[r2SCAN] ZnMgO2 (Pmc2_1, No. 26): shear modulus = 46 GPa, elastic modulus = 124 GPa
[r²SCAN+D4] AuBi4Te3 (R-3m, No. 166): shear modulus = 16 GPa, elastic modulus = 42 GPa
[r²SCAN+rVV10] MgGeTa2Mo2O12 (Cmmm, No. 65): shear modulus = 96 GPa, elastic modulus = 253 GPa
[r2SCAN] Al2Zn3Ba (Pnma, No. 62): shear modulus = 29 GPa, elastic modulus = 75 GPa
[r²SCAN+rVV10] Si: shear modulus = 68 GPa, elastic modulus = 166 GPa [lab value: shear modulus 66.2 GPa, Young's modulus 160 GPa (300 K, nominal value)]
[r²SCAN+rVV10] ThCeO4 (P-3m1, No. 164): shear modulus = 75 GPa, elastic modulus = 197 GPa
[r2SCAN] wurtzite BeTe: shear modulus = 42 GPa, elastic modulus = 103 GPa
[r2SCAN] Rh8Sr3O16 (Pmm2, No. 25): shear modulus = 46 GPa, elastic modulus = 121 GPa
[r2SCAN] Ba5Sc2Nb14O23F2 (I4/mmm): shear modulus = 97 GPa, elastic modulus = 242 GPa
[r²SCAN+rVV10] AgSrSeF (P4/nmm, No. 129): shear modulus = 31 GPa, elastic modulus = 79 GPa
[r²SCAN+U] MoCrO4 (P-42_1m, No. 113): shear modulus = 116 GPa, elastic modulus = 298 GPa
[r2SCAN] Ga3Cd2Ni4 (I4/mmm, No. 139): shear modulus = 45 GPa, elastic modulus = 120 GPa